Calculated properties

DD-RSH-CAM run on 2H-MoSe2 in P63/mmc, interstitial Au (remark: a lower state may be missing; this method missed its lab check) finished: q_max (stable charge states) = 1 e, minimum stable charge state = -1 e
DFT-r2SCAN run on amorphous gallium-zinc oxide (1:1 Ga:Zn), O atom (bonded to 1 Ga and 3 Zn; to 1 Ga and 2 Zn without the defect; 3.10 Å from the defect) at interstitial H (charge -1; as H on metal; nearest metals Zn at 1.6 Å, Zn at 1.7 Å, Ga at 2.8 Å, Ga at 3.3 Å and Zn at 3.4 Å) (remark: not checked against measurements; a learned potential made the glass; usually not the lowest form at this charge; includes a lasting rearrangement of the glass; without the cell's charged background, about 0.2 eV higher per unit of positive charge; with the core hole its sign may differ) finished: ΔEB(O 1s, initial state) with respect to the pristine-film O average = -0.24 eV, initial-state O 1s core-level binding energy shift relative to the same atom in the defect-free structure = 0.32 eV
r²SCAN+rVV10//rev-vdW-DF2 run on reaction Ti(C₆H₆)₂* → Ti(C₆H₆)* + C₆H₆* on Si-terminated C54-TiSi₂(111) precovered with 5.5 I per nm², slab cell with a surface area of 1.82 nm² (remark: the same calculation in rev-vdW-DF2 missed its lab check on clean surfaces' barriers; DFT didn't follow the whole path) finished: forward barrier Ea,fwd, referenced to the adsorbed reactant = 0.29 eV, TS energy vs. gas-phase reactant = -1.22 eV
one-shot HSE06 on r²SCAN+rVV10 orbitals and geometries run on a free-standing (011) film of 8 cation layers cut from polar orthorhombic (Pca21) HfO2, polar axis c, with 1 H2O taken up on each face per 37 Å² cell (remark: not checked against measurements; the bare film is only metastable; it may have no barrier to the lower form; sensitive to the arrangement of H; only metastable) finished: ΔIP vs. bare film (bulk VBM reference, mean of both surfaces) = 0.67 eV
r²SCAN+rVV10 run on isolated GaN(0001) slab of 7 cation planes built from the P6_3mc wurtzite phase, 2×2 supercell, 3 × (OH⁻ on the +P face, H⁺ on the −P face), 1 In_Ga per 35 Å² cell in the outermost −P cation layer (remark: not checked against measurements; sensitive to the arrangement of H) finished: vacuum-level step change ΔΔE_vac (doped minus undoped, positive minus negative side of the polarisation) = 0.03 eV
LC-ωPBE-D3(BJ)/SMD//B3LYP-D4 run on H₂O₂-mediated Zr–O bond scission in the ZrO₂ model cluster ZrF₃-OZr(OH)₃ in water without cleavage of the etchant's O–O bond, 3 additional explicit water molecules, 1 M etchant, pathway in which the metal first binds the incoming group (remark: this method missed its lab check; the change with temperature is unreliable; the metal has fewer neighbors than in many solids, so may react far more easily than its film; the metal may hold too few waters; ωB97M-V's barriers on metals are below measured ones; forms with a further bridge, which can be much lower, were left out) finished: log10(k_Eyring/s⁻¹) per bond at 80 °C with 1 mol/L etchant = 4.7
r²SCAN+rVV10//rev-vdW-DF2 run on the reaction C2H2* → 2 CH* on Si-terminated Mo3Si(110) precovered with 11.8 N per nm², 1.35 nm² cell (remark: the same calculation in rev-vdW-DF2 missed its lab check on clean surfaces' barriers; the surface itself rearranges; the layer rearranges into a higher form than its reference, and a lower one may exist; the layer has a lower arrangement that the search missed; the layer rearranges into a lower form than its reference; may include a further rebuilding of the surface) finished: forward barrier Ea,fwd, referenced to the adsorbed reactant = 1.06 eV, reverse Ea relative to isolated adsorbed products = 2.34 eV
LC-ωPBE-D3(BJ)/SMD//B3LYP-D4 run on aqueous oxidation of the Si-H bond in SiF₃-H by H₂O₂ with HCl, stepwise oxidation mechanism, with 3 additional explicit waters, etchant as a preformed complex at 1 M (remark: this method missed its lab check; in ωB97M-V/SMD it lies below a neighboring minimum, so is no barrier from that side) finished: first transition-state free energy with respect to infinitely separated reactants (silicon–oxygen bond formation and hydrogen transfer, 25 °C) = 37.3 kJ/mol
r²SCAN+rVV10 run on wurtzite ZnS with Cd on 50% of the cation sites, stress-free, one quasi-random Zn24Cd24S48 cell, single domain (remark: not checked against measurements) finished: second-order elastic constant C11 = 103 GPa, second-order elastic constant C12 = 58 GPa, second-order elastic constant C13 = 49 GPa, second-order elastic constant C33 = 119 GPa, second-order elastic constant C44 = 20 GPa
DFT-r2SCAN run on amorphous gallium-zinc oxide (1:2 Ga:Zn), Ga atom (bonded to 4 O; 2.85 Å from the defect) at interstitial H (charge +1; as a hydroxyl; nearest metals Ga at 2.4 Å, Zn at 2.5 Å, Zn at 2.6 Å, Zn at 2.8 Å and Ga at 2.9 Å) (remark: such values missed their lab check; a learned potential made the glass; includes a lasting rearrangement of the glass) finished: ⁷¹Ga NMR quadrupolar coupling parameter C_Q = 9.7 MHz, asymmetry ηQ of the quadrupole coupling tensor = 0.82
r²SCAN + T-matrix and Boltzmann transport run on beta-silicon nitride, hafnium on the silicon site (Hf_Si), charge state -2, free-carrier scattering neglected, defect concentration 1 × 10²⁰ cm⁻³ (remark: this method missed its lab check on dopants that give free carriers; the defect's scattering is probably a little low; this method makes the pure crystal's conductivity far too high) finished: mean phonon-defect scattering rate at 2 THz (force-constant perturbation only) = 1.7 ns⁻¹, mean phonon-defect scattering rate at 3 THz (force-constant perturbation only) = 38 ns⁻¹, mean phonon-defect scattering rate at 4 THz (force-constant perturbation only) = 62 ns⁻¹, mean phonon-defect scattering rate at 6 THz (force-constant perturbation only) = 250 ns⁻¹, mean phonon-defect scattering rate at 8 THz (force-constant perturbation only) = 200 ns⁻¹, mean phonon-defect scattering rate at 12 THz (force-constant perturbation only) = 180 ns⁻¹
LAK on r²SCAN geometries run on amorphous In-Ga-Zn oxide (In:Ga:Zn = 2:1:3), In atom (with a share of the trapped electrons; neighbours O at 2.07, 2.11, 2.21 and 2.64 Å; nearest metal In at 2.74 Å; 3.52 Å from the defect) at interstitial H (charge -1; as a hydroxyl; nearest metals Zn at 2.4 Å, Zn at 2.5 Å, Ga at 2.5 Å, In at 2.8 Å and Ga at 3.0 Å) (remark: such values missed their lab check, which had only other elements; a learned potential made the glass; metals trap two of the electrons, and in HSE06 such forms are almost never as stable as charge +1; includes a lasting rearrangement of the glass) finished: C_Q (e²qQ/h) of ¹¹⁵In = -310 MHz, asymmetry ηQ of the quadrupole coupling tensor = 0.81
HSE06 on r²SCAN geometries run on non-crystalline In–Ga–Zn oxide with [In]:[Ga]:[Zn] = 3:2:1, Ga atom (bonded to 4 O at 1.83 to 1.89 Å), melt-quench model no. 3, without defects (remark: such values missed their lab check; a learned potential made the glass) finished: ⁷¹Ga NMR quadrupolar coupling parameter C_Q = -17.5 MHz
DFT-r2SCAN run on substitutional N at the O site with added H near the interface between amorphous Al₂O₃ and bixbyite In₂O₃(001), 2.5 Å past interface 1 into the bixbyite In₂O₃ (remark: one site in one model; includes a wider rearrangement of the stack; an unsure charge correction; the passivant doesn't stay bonded at the defect; its depth differs with its charge; not checked against measurements) finished: reaction energy ΔE for passivation with a reservoir of H₂ molecules and the Fermi level in the middle of the bixbyite In₂O₃ band gap (exothermic if ΔE < 0) = -1.45 eV
DFT-HSE06 run on Cl_i defect in amorphous In-Ga-Zn oxide, cation ratio In:Ga:Zn = 5:1:3, mean over sites, Fermi level at the conduction band minimum, against ½Cl₂ (remark: a learned potential made the glass; not checked against measurements) finished: defect formation energy, q = -1 = -0.46 eV
DFT-HSE06 run on ordered Hf₀.₅Zr₀.₅O₂ in No. 7, platinum on the hafnium site (Pt_Hf), polar orthorhombic phase, Hf and Zr in alternate (001) planes, charge -1, spin 1/2, about C1 symmetry, nucleus: Hf with 7 O at 2.06 to 2.25 Å, 3.57 Å from the atom with the most spin (remark: hardly checked against measurements for such a metal; the isotropic part lacks core polarization) finished: hafnium-177 hyperfine interaction tensor eigenvalue closest to zero = -1.04 MHz, principal component of A(¹⁷⁷Hf) with the second-largest magnitude = -1.92 MHz, ¹⁷⁷Hf A-tensor eigenvalue of largest magnitude = -2.05 MHz
DFT-r2SCAN run on bixbyite In2O3 in Ia-3, interstitial N, net spin 0 μB at charge +3 and 1 μB at charge +2 (remark: a lower electronic state was found; one vibration describes it poorly; from an extrapolated curve; such values missed their lab check) finished: SHR in charge state +2, from the geometry of charge state +3 = 56
DFT-r2SCAN run on HfO₂ + 6.25 at.% La (cation basis), orthorhombic Pbca, antipolar, with 1.56% of O sites empty to balance the dopant charge, coherent with the (111) plane of the polar phase at -1% biaxial strain, in its own most stable orientation, one SQS supercell (Hf₃₀La₂O₆₃) (remark: not checked against measurements) finished: min(apc, bpc, cpc) = 5.017 angstrom, median of the three pseudocubic lattice parameters = 5.085 angstrom, longest pseudocubic lattice parameter = 5.247 angstrom
rev-vdW-DF2 on r²SCAN+rVV10 geometries run on borosilicate glass with four B to 15 Si (modelled as Si30B8O72), one triplet O2 molecule, at one cell's bottleneck, in a ring of 7 Si, 3 B and 10 O atoms, centred 2.49 Å from the nearest atom of the undisturbed glass, closest contact O to O 2.65 Å (remark: not checked against measurements; the glass is a bond-switching model; the search can miss sites where the gas takes an electron or reacts) finished: ETS − E_gas for permeation (TS: highest point of the easiest path through the glass, gas: free-gas reference state) = 0.29 eV, ETS − E_min for diffusion (TS: highest point of the easiest path through the glass, min: lowest-energy site) = 0.57 eV
r²SCAN+rVV10//rev-vdW-DF2 run on N₂H₄(ads) → NH₂NH(ads) + H(ads) on Ru(0001) at a Cl precoverage of 5.9 nm⁻², slab cell with a surface area of 1.02 nm² (remark: the same calculation in rev-vdW-DF2 missed its lab check on clean surfaces' barriers; any barrier to entering the layer is left out) finished: TS energy vs. gas-phase reactant = -0.76 eV
HISS run on α-quartz silicon dioxide, phosphorus–phosphorus complex (P_Si–P_Si), spin-polarized, total moment 1 μB at charge state +1 and 0 μB at charge state 0 (remark: one charge is never the lowest (negative U); this method missed its lab check) finished: (0/+) donor level above the valence band = 4.41 eV, (0/+) donor level below the conduction band = 4.57 eV
r²SCAN+rVV10 run on Zn_3 on clean Ge(100)-p(2×2) with buckled dimers, adsorption only, no surface reaction (remark: this method missed its lab check; may include a change of the surface itself) finished: ΔE(upright or heaped − flat-lying) = 0.79 eV
LC-ωPBE-D3(BJ)/SMD//B3LYP-D4 run on the aqueous cleavage of the Si-C bond of Si(OH)3-CH2F (a cluster model of a low-k film, as made or after a plasma) by HF, 3 further explicit waters, etchant at 1 mol/L, associative path (remark: this method missed its lab check) finished: activation free energy at 25 °C (largest rise from the reactants or any earlier minimum) = 156.9 kJ/mol, log10(k_Eyring/s⁻¹) per bond at 25 °C with 1 mol/L etchant = -14.7
PBE0-D3(BJ)/SMD//B3LYP-D4 with no outer waters run on aqueous conversion of [Sb(O2)(OH)5]²⁻ (octahedral, singlet, ligand bound by 1 O) to [SbO(HO2)(OH)4]²⁻ (octahedral, singlet, ligand bound by 1 O, protonated at O), balanced by liquid water; ligand, in any protonation state: peroxide (remark: not checked against measurements) finished: standard Gibbs energy difference (products − reactants) at 25 °C = -1.5 kJ/mol
LAK on r²SCAN geometries run on amorphous gallium-zinc oxide (1:5 Ga:Zn), O atom (bonded to 2 Ga and 1 Zn; 4.00 Å from the defect) at interstitial H (charge -1; as H on metal; nearest metals Zn at 1.6 Å, Ga at 1.7 Å, Ga at 3.1 Å, Zn at 3.2 Å and Zn at 3.4 Å) (remark: such values missed their lab check; a learned potential made the glass; usually not the lowest form at this charge) finished: ¹⁷O NMR quadrupolar coupling parameter C_Q = 5.09 MHz
DFT-HSE06 run on zinc-blende GaP in F-43m, Mg on Ga's site next to Zn on Ga's site, charge -1, spin 1/2, about Cs symmetry, nucleus: Mg with 4 P at 2.45 to 2.52 Å, part of the defect, 2.52 Å from the atom with the most spin (remark: probably depends on the cell's size) finished: CQ(²⁵Mg) = 5.25 MHz, asymmetry of the EFG tensor = 0.28, atomic spin population (Voronoi partitioning) = 0.040 electrons, site-projected net spin of s character (PAW sphere) = -0.001 electrons, atomic p spin population ρp (PAW sphere) = 0.007 electrons, Nd↑ − Nd↓ in the atom's PAW sphere = 0.003 electrons
G0W0@ωB97X-D3(BJ)//ωB97X-D3(BJ) run on gaseous Hf(NH3), name: amminehafnium (remark: not checked against measurements) finished: binding energy of occupied level 1, counted from the highest, with levels of like energy grouped = 5.1 eV, binding energy of occupied level 2, counted from the highest, with levels of like energy grouped = 5.5 eV, binding energy of occupied level 3, counted from the highest, with levels of like energy grouped = 6.4 eV, binding energy of occupied level 4, counted from the highest, with levels of like energy grouped = 13.3 eV, binding energy of occupied level 5, counted from the highest, with levels of like energy grouped = 18.0 eV, binding energy of occupied level 6, counted from the highest, with levels of like energy grouped = 29.1 eV
ωB97X-D3(BJ) run on gas-phase ligand exchange In(CH3)3 + Al(N(CH3)2)3 → In(N(CH3)2)(CH3)2 + Al(N(CH3)2)2(CH3) finished: reacting In-C bond length in reactant 1 = 2.15 angstrom, BO_Mayer(In–C) of the reacting bond in reactant 1 = 1.03, first reactant's Hirshfeld charge on indium = 0.60 e, internuclear distance of the reacting Al–N bond in the second reactant = 1.78 angstrom, Mayer bond order (MBO) of the reactive Al–N bond in the second reactant = 1.11, Hirshfeld (stockholder) charge of aluminum in the second reactant = 0.58 e
PBE0-D3(BJ)//ωB97X-D3(BJ) run on gas-phase protolysis Rh(hfac)(CO)2 + HN(CH3)2 → Rh(N(CH3)2)(CO)2 + Hhfac, Hhfac: hexafluoroacetylacetone (enol), hfac: hexafluoroacetylacetonate (remark: the same calculation in ωB97M-V missed its lab check on transition metals' reaction enthalpies) finished: ΔrH(298 K) = 139.8 kJ/mol
TASK on r²SCAN geometries run on substitutionally Sb-doped MgZnO₂ (Pmc21, 12.5% of Mg sites, 2.6×10²¹ cm⁻³), ordered alloy, neutral dopant supercell, cell not relaxed after doping (undoped r2SCAN lattice), m site, no spin-orbit (remark: not checked against measurements; the host is distorted throughout the cell; another form is close in energy, and other methods may prefer it) finished: theoretical lowest majority-spin in-gap impurity band centre, E − E_VBM = 0.53 eV, theoretical low-energy edge of the first majority-channel impurity band in the forbidden gap, referenced to the valence band edge = 0.31 eV, theoretical top of the lowest majority-spin impurity band in the gap above the valence band edge = 0.62 eV, degree of filling of the lowest majority-spin impurity band in the forbidden gap = 100 %, Sb-projected weight of the lowest spin-majority gap impurity band = 20 %, Sb-neighbor fraction of the lowest majority-spin IB in the gap = 58 %
DFT-r2SCAN run on non-crystalline In–Ga–Zn oxide with [In]:[Ga]:[Zn] = 1:4:1, Zn atom (bonded to 4 O; 2.87 Å from the defect) at interstitial H (charge +1; as a hydroxyl; nearest metals Ga at 2.4 Å, Ga at 2.4 Å, Ga at 2.8 Å, Zn at 2.9 Å and Ga at 3.0 Å) (remark: not checked against measurements; a learned potential made the glass; without the cell's charged background, about 0.2 eV higher per unit of positive charge; with the core hole its sign may differ) finished: ΔEB(Zn 1s, initial state) with respect to the pristine-film Zn average = 0.12 eV, initial-state Zn 1s core-level binding energy shift relative to the same atom in the defect-free structure = 0.04 eV
r²SCAN-D4/SMD//B3LYP-D4 with no outer waters run on aqueous conversion of [NbO(C2H3O2)(OH)2(H2O)2] (distorted octahedral, singlet, ligand bound by 1 carboxyl O) to [NbO(C2H3O2)(OH)2] (square pyramidal, singlet, ligand bound by 2 carboxyl O), balanced by liquid water; ligand, in any protonation state: acetate (remark: not checked against measurements) finished: standard Gibbs energy difference (products − reactants) at 25 °C = 11.1 kJ/mol